Computed values

With rSCAN, we obtain for Ga4 Mn1 in Im-3m (at p = 8 GPa) a magnetization M of 0.00 Bohr magnetons per atom. With r2SCAN+rVV10, we obtain for D03 Fe3Ga in Fm-3m a magnetization M of 1.91 Bohr magnetons per atom.